{"compound": "Pd7Cu4Zn", "space_group": "#164", "method": "r²SCAN", "spectral reflectance R(λ) at 450 nm [%]": 54, "spectral reflectance R(λ) at 550 nm [%]": 61, "spectral reflectance R(λ) at 633 nm [%]": 64, "spectral reflectance R(λ) at 650 nm [%]": 64}
{"compound": "V4MoSn", "space_group": "#123", "method": "r²SCAN", "spectral reflectance R(λ) at 450 nm [%]": 55, "spectral reflectance R(λ) at 550 nm [%]": 58, "spectral reflectance R(λ) at 633 nm [%]": 60, "spectral reflectance R(λ) at 650 nm [%]": 60}
{"compound": "Mg3Rh4Ge", "space_group": "P4/mmm", "method": "r²SCAN", "spectral reflectance R(λ) at 450 nm [%]": 50, "spectral reflectance R(λ) at 550 nm [%]": 55, "spectral reflectance R(λ) at 633 nm [%]": 56, "spectral reflectance R(λ) at 650 nm [%]": 56}
{"compound": "Ca3MgIn2", "space_group": "#123", "method": "r²SCAN", "spectral reflectance R(λ) at 450 nm [%]": 58, "spectral reflectance R(λ) at 550 nm [%]": 61, "spectral reflectance R(λ) at 633 nm [%]": 59, "spectral reflectance R(λ) at 650 nm [%]": 60}
{"compound": "Mg6PtCu5", "space_group": "#65", "method": "r²SCAN", "spectral reflectance R(λ) at 450 nm [%]": 75, "spectral reflectance R(λ) at 550 nm [%]": 78, "spectral reflectance R(λ) at 633 nm [%]": 78, "spectral reflectance R(λ) at 650 nm [%]": 77}
{"compound": "TiAu6Al2", "space_group": "Fmmm", "method": "r²SCAN", "spectral reflectance R(λ) at 450 nm [%]": 53, "spectral reflectance R(λ) at 550 nm [%]": 54, "spectral reflectance R(λ) at 633 nm [%]": 57, "spectral reflectance R(λ) at 650 nm [%]": 57}
{"compound": "LaPt2Al2", "space_group": "#129", "method": "r²SCAN", "spectral reflectance R(λ) at 450 nm [%]": 49, "spectral reflectance R(λ) at 550 nm [%]": 51, "spectral reflectance R(λ) at 633 nm [%]": 61, "spectral reflectance R(λ) at 650 nm [%]": 62}
{"compound": "YSbAs2", "space_group": "#6", "method": "r2SCAN+rVV10", "spectral reflectance R(λ) at 450 nm [%]": 51, "spectral reflectance R(λ) at 550 nm [%]": 57, "spectral reflectance R(λ) at 633 nm [%]": 56, "spectral reflectance R(λ) at 650 nm [%]": 56}
{"compound": "Ca2Mg2In2N", "space_group": "#141", "method": "r²SCAN", "spectral reflectance R(λ) at 450 nm [%]": 54, "spectral reflectance R(λ) at 550 nm [%]": 55, "spectral reflectance R(λ) at 633 nm [%]": 58, "spectral reflectance R(λ) at 650 nm [%]": 57}
{"compound": "Ta6GaSb", "space_group": "#200", "method": "r²SCAN", "spectral reflectance R(λ) at 450 nm [%]": 52, "spectral reflectance R(λ) at 550 nm [%]": 55, "spectral reflectance R(λ) at 633 nm [%]": 57, "spectral reflectance R(λ) at 650 nm [%]": 57}
{"compound": "Zr5Ga2Se2", "space_group": "#64", "method": "r²SCAN", "spectral reflectance R(λ) at 450 nm [%]": 45, "spectral reflectance R(λ) at 550 nm [%]": 47, "spectral reflectance R(λ) at 633 nm [%]": 48, "spectral reflectance R(λ) at 650 nm [%]": 48}
{"compound": "Ca2Rh2B", "space_group": "C2/c", "method": "r²SCAN", "spectral reflectance R(λ) at 450 nm [%]": 43, "spectral reflectance R(λ) at 550 nm [%]": 51, "spectral reflectance R(λ) at 633 nm [%]": 52, "spectral reflectance R(λ) at 650 nm [%]": 52}